Computed values

DFT-r2SCAN run on W2ZnMgO8 in P2 finished: mh* (harmonic average over directions) = 2.319 m₀